[transition-state theory on rev-vdW-DF2//r²SCAN+rVV10] amorphous HfO2 at an OH density of 6.7 nm⁻², with the O-Ru(C5H5)* product of RuCp2 + O-H* → O-Ru(C5H5)* + CpH, H2 adsorbed, 1.19 nm² cell, gas at 10 Pa (remark: not checked against measurements; one patch of a glass that a learned potential made; the reference surface relaxed to a lower form): log10 θ_mol,eq (fractional, non-reactive) at 250 °C = -9.0
[transition-state theory on r²SCAN+rVV10] bare Cu(111), Si(NCO)4 adsorbed on a full inhibitor layer of butanethiol (bound by BuSH → C4H9S* + ½ H2; 6.1 per nm²), less one molecule per cell,, 1.48 nm² cell (remark: not checked against measurements; with estimated vibrations): Arrhenius activation energy Ea,des for desorption of the intact molecule, T = 250 °C = 0.64 eV, log10 of the attempt frequency for molecular desorption in s⁻¹ at 250 °C = 17.8, log10 of the rate coefficient for molecular desorption in s⁻¹ at 150 °C = 10.1, log10 of the rate coefficient for molecular desorption in s⁻¹ at 250 °C = 11.6, log10 of the rate coefficient for molecular desorption in s⁻¹ at 350 °C = 12.6
[rev-vdW-DF2//r²SCAN+rVV10] a-Al2O3 with an OH site density of 7.2 sites/nm², MoO2Br2 adsorbed on a full inhibitor layer of acetic acid (bound by AcOH + OH* → C2H3O2* + H2O; 5.4 per nm²), less one molecule per cell,, 1.11 nm² cell (remark: not checked against measurements; one patch of a glass that a learned potential made; the reference layer relaxed to a lower form; the slab has a lower form): adsorption energy for molecular (undissociated) adsorption, negative if favourable = -0.86 eV
[rev-vdW-DF2//r²SCAN+rVV10] bare W(110), reaction MoF6 → MoF5* + F* at a full inhibitor layer of butanal (bound by butanal → C4H7O* + ½ H2; 4.0 per nm²), 1.48 nm² cell (remark: not checked against measurements): energy of the adsorbed products relative to the separated reactants = -1.10 eV
[transition-state theory on ωB97M-V//r²SCAN+rVV10] amorphous Si3N4 with 4.3 NH2 and 4.3 NH per nm², carrying the product of N-H* + MoCp2H2 → N-MoH2(C5H5)* + CpH, reaction MoH2(C5H5)* + H2 → MoH3* + CpH, 1.16 nm² cell, gas at 10 Pa (remark: not checked against measurements; a lower path may exist; includes a rearrangement of the surface; its edge-sharing tetrahedra may be unusually reactive; one patch of a glass that a learned potential made; the slab has a lower form; with estimated vibrations): base-10 logarithm of the unimolecular rate constant from the adsorbed state in s⁻¹ at 250 °C = 5.9
[transition-state theory on rev-vdW-DF2//r²SCAN+rVV10] TiN(100) (clean surface), reaction [C3H3N2]* + Ru(EtCp)2 → EtCp* + [C3H3N2]Ru(EtCp)* (Ru(EtCp)2 = bis(ethylcyclopentadienyl)ruthenium) at a full inhibitor layer of imidazole (bound by imidazole → C3H3N2* + ½ H2; 3.9 per nm²), 1.78 nm² cell, gas at 10 Pa (remark: not checked against measurements; from a constrained structure, not a true saddle; other bonds change too; with estimated vibrations): Arrhenius Ea of the reaction from the adsorbed state at 250 °C = 1.63 eV, base-10 logarithm of the unimolecular rate constant from the adsorbed state in s⁻¹ at 250 °C = -2.2, log10(k_rev/s⁻¹) at 250 °C = 1.1, log10 of the forward rate per site in s⁻¹ at 250 °C, ignoring the reverse reaction = -9.5
[transition-state theory on rev-vdW-DF2//r²SCAN+rVV10] AlN(0001), with NH2 on three in four of the top Al atoms and NH3 on the rest, carrying the product of N-H* + Mo(NMe2)4 → N-Mo(NMe2)3* + HNMe2, H2 adsorbed, 1.00 nm² cell (remark: not checked against measurements; its electronic state is in doubt; the polar slab has an unscreened field; the precursor's own reaction is doubtful; the reference surface relaxed to a lower form): Arrhenius activation energy Ea,des for desorption of the intact molecule, T = 250 °C = 0.01 eV, log10 of the rate coefficient for molecular desorption in s⁻¹ at 150 °C = 12.3, log10 of the rate coefficient for molecular desorption in s⁻¹ at 250 °C = 12.4, log10 of the rate coefficient for molecular desorption in s⁻¹ at 350 °C = 12.4, log10 of the rate coefficient for molecular desorption in s⁻¹ at 450 °C = 12.3
[transition-state theory on optB88-vdW//r²SCAN+rVV10] clean Ru(0001), reaction HfCl4 → HfCl3* + Cl* at a full inhibitor layer of CF3C2H4SH (bound by CF3C2H4SH → C3H4SF3* + ½ H2; 5.7 per nm²), less one molecule per cell,, 1.57 nm² cell, gas at 10 Pa (remark: not checked against measurements; from a constrained structure, not a true saddle; the inhibitors move aside, over an unknown barrier; the product can fall back, so it assumes a further step that takes 1 s; the reference layer relaxed to a lower form; the top may be a constrained point on the way into the layer; with estimated vibrations): log10 of the net rate per site in s⁻¹ at 150 °C, ignoring competing reactions = -8.6, log10 of the net rate per site in s⁻¹ at 250 °C, ignoring competing reactions = -9.2, log10 of the net rate per site in s⁻¹ at 350 °C, ignoring competing reactions = -9.8
[transition-state theory on optB88-vdW//r²SCAN+rVV10 (no better than guessing on published processes)] bare Mo(110) versus 4H-SiC(0001), with one OH on each top Si atom, initial uptake of bis(ethylbenzene)molybdenum with no inhibitor, precursor at 10 Pa (remark: r2SCAN+rVV10 missed its lab check on sticking probabilities; first steps on ideal surfaces, not a film's selectivity; this approach missed its lab check on selectivity; uptake on Mo(110) may be too high; uptake on hydroxylated SiC is rough): lg of the uptake rate on Mo(110) relative to that on hydroxylated SiC, at 150 °C = 18.8, lg of the uptake rate on Mo(110) relative to that on hydroxylated SiC, at 250 °C = 16.1, lg of the uptake rate on Mo(110) relative to that on hydroxylated SiC, at 350 °C = 14.3
[r²SCAN+rVV10] a-Si2N2O with NH2, OH and NH surface densities of 1.7, 3.4 and 3.4 nm⁻², reaction O-H* + MoOCl4 → O-MoCl4(OH)*, 1.18 nm² cell (remark: one patch of a glass that a learned potential made; the slab has a lower form): lower bound on the imaginary frequency of the transition state = 192 cm^-1
[HSE06-D3(BJ)//r²SCAN+rVV10] a-SiO2 with an OH site density of 4.1 sites/nm², Co(CO)3(NO) adsorbed, 1.45 nm² cell (remark: not checked against measurements; its electronic state is in doubt; one patch of a glass that a learned potential made; the slab has a lower form): adsorption energy for molecular (undissociated) adsorption, negative if favourable = -0.76 eV
[rev-vdW-DF2//r²SCAN+rVV10] bare NiSi(010), in the setting Pnma, whose b is the shortest axis, reaction Ru(EtCp)2 → Ru(EtCp)* + EtCp* (Ru(EtCp)2 = bis(ethylcyclopentadienyl)ruthenium) at a full inhibitor layer of butanethiol (bound by BuSH → C4H9S* + H*; 4.4 per nm²), less one molecule per cell,, 1.13 nm² cell (remark: not checked against measurements; from a constrained structure, not a true saddle; the reference layer relaxed to a lower form; the slab has a lower form): saddle-point energy relative to the isolated reactants = 3.85 eV, reaction barrier from the adsorbed state = 4.43 eV, ETS(inhibited) − ETS(uninhibited), each at its best site = 5.36 eV
[HSE06-D3(BJ)//r²SCAN+rVV10] amorphous Ta2O5 with 4.7 OH per nm², carrying the product of O-H* + MoO2Br2 → O-MoO2Br* + HBr, reaction MoO2Br* + H2 → MoHOBr(OH)*, 1.27 nm² cell (remark: not checked against measurements; one patch of a glass that a learned potential made; the precursor's own reaction is doubtful; the reference surface relaxed to a lower form; the slab has a lower form): reaction barrier from the adsorbed state = 1.59 eV, saddle-point energy relative to the isolated reactants = 1.46 eV, energy of the adsorbed products relative to the separated reactants = 0.35 eV
[rev-vdW-DF2//r²SCAN+rVV10] clean Ir(111), bis(cyclopentadienyl)ruthenium adsorbed, 1.02 nm² cell (remark: this method missed its lab check on desorption; crowded by its periodic images; the adsorbed molecule has a nearly broken bond): adsorption energy for molecular (undissociated) adsorption, negative if favourable = -2.05 eV
[transition-state theory on HSE06-D3(BJ)//r²SCAN+rVV10] OH-covered wurtzite CoO(0001) (5.7 bridging OH/nm²) as a model for the native oxide on Co, reaction O-H* + Ru(tmm)(CO)3 → O-Ru(CO)3(tmm·H)* (Ru(tmm)(CO)3 = tricarbonyl(trimethylenemethane)ruthenium) at a full inhibitor layer of butylphosphonic acid (bound by BuPO3H2 → PC4H10O3* + H*; 2.8 per nm²), 1.40 nm² cell, gas at 10 Pa (remark: not checked against measurements; a higher saddle may lie on the way; a product has no bond to the surface, and might desorb; a surface atom is drawn up, over an unknown barrier; an unconfirmed saddle; other bonds change too; the product can fall back, so it assumes a further step that takes 1 s; the true top may be higher; with estimated vibrations): log10 of the net rate per site in s⁻¹ at 150 °C, ignoring competing reactions = -12.2, log10 of the net rate per site in s⁻¹ at 250 °C, ignoring competing reactions = -12.5, log10 of the net rate per site in s⁻¹ at 350 °C, ignoring competing reactions = -12.7
[r²SCAN+rVV10] silicon (100)-(2×1) surface in which every dimer carries one NH2 group and one hydrogen atom (NH2 always on the same side of the row), reaction N-H* + Hf(MeCp)2Me(OMe) → N-Hf(MeCp)2(OMe)* + CH4 (Hf(MeCp)2Me(OMe) = methoxo(methyl)bis(methylcyclopentadienyl)hafnium), 1.18 nm² cell (remark: this method missed its lab check on barriers): saddle-point energy relative to the isolated reactants = 0.28 eV
[r²SCAN+rVV10] clean c-TaN(100), distorted, reaction HfCp2Cl2 → C10H9Cl2Hf* + H* (by C-H scission, with the H going to the surface's N; HfCp2Cl2 = dichlorobis(cyclopentadienyl)hafnium), 1.54 nm² cell (remark: this method missed its lab check on barriers; a structure isn't fully relaxed; the ideal slab's distortion is peculiar to this cell): saddle-point energy relative to the isolated reactants = -2.00 eV
[r²SCAN+rVV10] clean Mo(110), reaction Mo(CO)6 → Mo(CO)5* + CO* at a full inhibitor layer of N,N-dimethylaniline (bound by PhNMe2 → C8H10N* + ½ H2; 2.0 per nm²), 1.54 nm² cell (remark: not checked against measurements; from a constrained structure, not a true saddle): saddle-point energy relative to the isolated reactants = -0.30 eV, reaction barrier from the adsorbed state = 0.32 eV, ETS(inhibited) − ETS(uninhibited), each at its best site = 5.02 eV
[transition-state theory on optB88-vdW//r²SCAN+rVV10] clean Co(0001), reaction [C5H7O2]* + CoCp(CO)2 → [C5H7O2]Co(C5H5)(CO)* + CO (CoCp(CO)2 = dicarbonyl(cyclopentadienyl)cobalt) at a full inhibitor layer of acetylacetone (enol) (bound by Hacac → C5H7O2* + ½ H2; 2.7 per nm²), less one molecule per cell,, 1.47 nm² cell, gas at 10 Pa (remark: not checked against measurements; from a constrained structure, not a true saddle; with estimated vibrations): base-10 logarithm of the unimolecular rate constant from the adsorbed state in s⁻¹ at 250 °C = 2.2
[r²SCAN+rVV10] a-MoO3 with 4.1 OH/nm² (Mo native oxide model), reaction Ru(tmm)(CO)3 → Ru(tmm)(CO)2* + CO (Ru(tmm)(CO)3 = tricarbonyl(trimethylenemethane)ruthenium) at a full inhibitor layer of 3-hexyne (bound by hexyne + H* → C6H11*; 2.7 per nm²), less one molecule per cell,, 1.46 nm² cell (remark: not checked against measurements; an unconfirmed saddle; one patch of a glass that a learned potential made): ETS(inhibited) − ETS(uninhibited), each at its best site = 0.40 eV
[rev-vdW-DF2//r²SCAN+rVV10] model ruthenium native oxide, disordered RuO2 on Ru(0001), OH density 3.8 per nm², reaction C4H9S* + H2O → BuSH + OH* at a full inhibitor layer of butanethiol (bound by BuSH + OH* → C4H9S* + H2O; 3.8 per nm²), 1.57 nm² cell (remark: r2SCAN+rVV10 missed its lab check on layers' densities and losses; its electronic state is in doubt; one patch of a glass that a learned potential made): energy of the adsorbed products relative to the separated reactants = 1.07 eV, reaction energy to the fully separated products, referenced to the separated reactants = 1.56 eV, desorption energy of the gaseous by-product = 0.49 eV
[transition-state theory on r²SCAN+rVV10] Si0.5Ge0.5(100), with OH on each dimer's Si and H on its Ge, on alternate sides of the row, reaction OH* + aniline → NHPh* + H2O, 1.22 nm² cell, gas at 10 Pa (remark: this method missed its lab check on sticking probabilities; a higher saddle may lie on the way; one random arrangement of the alloy): log10(ν / s⁻¹) of the reaction out of the adsorbed state at 250 °C = 11.4, log10(k_rev/s⁻¹) at 250 °C = 0.0